Calculated properties

## orthorhombic Ca3RhCu(100) surface in Pmmn, film thickness 12.6 Å
DFT-HSE06 results
remark: doubtful: it includes the strain energy of another functional's geometry
γ_surf: 0.8 J/m2